Simulation summary

compound & space group & system & method & remark & formation energy E$_f$ [eV] \\
\hline
Zr$_2$S$_3$ & C2/m & neutral sulfur vacancy (site 2 of 2), 30-atom cell, S-rich & HSE06 & doubtful: it includes the strain energy of another functional's geometry & 3.56 \\